Computed values

compound & case & method & remark & distance from the Y solute to the nearest O atom [Å] & Bader charge of the Y solute [e] & Voronoi cell volume of the Y solute [Å3] \\
\hline
interfacial Y in the Mo(110)/Al$_2$O$_3$(0001) coincidence interface (alpha polymorph of Al$_2$O$_3$, Al-terminated) & minimum-energy site, areal solute density 1/0.77 nm⁻², commensurate 11:4 surface cells, θ = 7.1°, ε(Al$_2$O$_3$) = 2.4%, -3.9% & r2SCAN & an idealized interface, with no sites tried inside the Al2O3 & 2.05 & 1.91 & 15.3 \\